Computed values

r2SCAN gives Lu4Sc2CoO12 (space group P1) a formation energy of -3.14 eV per atom.

PET-OMat-S (machine-learned potential) predicts that Zr8Cr (space group I4/mmm) has a formation energy of 0.13 eV per atom.

vdW-DF2 gives GeC2P4 (space group Pn-3m) (remark: doubtful: it includes the strain energy of another functional's geometry) a formation energy of 1.12 eV per atom.

MACE-MPA-0 (machine-learned potential) gives CsK2Cu3C6 (space group C2/m) a formation energy of 0.22 eV per atom.